DFT results

| Compound | Space group | Case | Functional | Remark | Result | experiment |
|---|---|---|---|---|---|---|
| Sr2Sc2CAs2 | P-6m2 | Ge substituting for C, 1 in 4 | GGA-PBEsol | - | substitutional energy -1.70 eV | - |
| ordered Al0.5In0.5GaS3 | R3 | In(Ga)^0 (site 1 of 2), cell size N_atoms = 30 | HSEsol | doubtful | calculated largest energy gap near the Fermi level 2.354 eV; calculated energy of the lowest unoccupied state relative to the highest occupied state 2.354 eV | - |
| Heusler NbRu2Al(110) surface | - | 4.3 Å slab | r²SCAN | - | E_surf 2.64 J m⁻² | - |
| PdAu(110) surface | Pm-3m | 9.1 Å slab | EAM (force field) | - | E_surf 1.24 J m⁻² | - |
| Sr2TiSnO6(100) surface | I4/m | 8.5 Å slab | GGA-PBE | - | E_vac − E_CBM 3.67 eV | - |
| ZrGaH3 | C2/c | F(H) (next to 2 Ga, 2 H and 1 Zr), substituted fraction x = 1/18 | GGA-PBE | doubtful: it includes the strain energy of another functional's geometry | substitutional energy -3.09 eV | - |
| 2H-TaS2 | P63/mmc | Se substituting for S, 1 in 16 | PBE+D3(BJ) | - | substitutional energy 0.53 eV | - |
| titanium nitride (TiN) | - | (110) face, 8.9 Å slab | GGA-PBE | doubtful: it includes the strain energy of another functional's geometry | E_surf 2.60 J m⁻² | - |
| Ni2CuAl3 | Cmmm | Ni(Cu)^0, relative to the pure elements, supercell of 24 atoms | PET-OMat-S (machine-learned potential) | - | formation enthalpy -0.85 eV | - |
| Mg2Sb3 | P-3m1 | - | PBE+D3(BJ) | - | N(E) within ~0.2 eV of E_F 0.338 states/eV per atom | - |
| Zn3WN4 | Pmn2_1 | - | GGA-PBEsol | - | CBM effective mass 0.79 m₀ | - |
| CaLi2 | I4_1/amd | Na(Ca), substituted fraction x = 1/8 | GGA-PBEsol | - | substitutional energy 0.18 eV | - |
| GaAs | - | (110) film, about 8 Å thick, with P for the outermost As | GGA-PBEsol | - | E_vac − E_CBM 4.17 eV | - |
| WVO4 | Cmmm | (100) surface, 10.0 Å film | GGA-PBE | doubtful | maximum spin magnetic moment on a single atom 1.399 μ_B | - |
| ordered AlAs0.25P0.75 | P-43m | - | AM05 | doubtful: it includes the strain energy of another functional's geometry | mixing energy relative to AlP and AlAs in the F-43m structure 5.319 meV atom⁻¹ | - |
| delta-molybdenum mononitride | P6_3mc | O(i)^0, cell size N_atoms = 32 | GGA-PBE | - | max. displacement of host atoms 0.344 Å | - |
| beta-tin Si | I41/amd | (001) surface, 10.5 Å film | GGA-PBEsol | - | vacuum work function 4.40 eV | Si (Fd-3m): work function = 4.8 eV (single crystal, (001) face, clean 2x1 reconstructed surface, doping below 1e18 cm-3, photoemission yield spectroscopy) |
| Li5TiNAs2 | P4/mmm | - | r²SCAN | - | N(E) within ~0.4 eV of E_F 0.134 states/eV per atom | - |
| ordered MnCoAl1.5In0.5 | Fmmm | - | PET-OMat-S (machine-learned potential) | - | atomic volume 13.2 Å^3/atom | - |
| gray antimony (Sb) | - | (10-11) face, 3.6 Å slab | GGA-PBE | - | ionization energy 4.86 eV | - |
| ordered LiZnAs0.5P0.5 | P-4m2 | - | LDA | doubtful | static dielectric constant ε_0 15.9 | - |
| iron phosphorus trisulfide (FePS3) | C2/m | sheet, number of layers: 1 | LDA | - | net magnetization 0.75 μB per atom | - |
| Sc2AlN3(10-10) surface | P-3m1 | 5.4 Å slab | GGA-PBEsol | - | E_vac − E_CBM 3.21 eV | - |
| Ta2NbSi6(001) surface | C222 | 19.7 Å slab | LDA | - | N(E) within ~0.2 eV of E_F 0.568 states/eV per atom | - |